Computed values

monolayer SnSe in the SnS structure, at -4% biaxial strain, uniform polarization reversal at fixed lattice, s is the path length over all atoms | r²SCAN+rVV10 (remark: not checked against measurements) | polar cation displacement in the armchair direction at s = 0.06 Å: 0.21 angstrom | polar cation displacement in the armchair direction at s = 0.14 Å: 0.14 angstrom | polar cation displacement in the armchair direction at s = 0.21 Å: 0.07 angstrom | polar cation displacement in the armchair direction at s = 0.27 Å: 0.01 angstrom | polar cation displacement in the armchair direction at s = 0.34 Å: 0.00 angstrom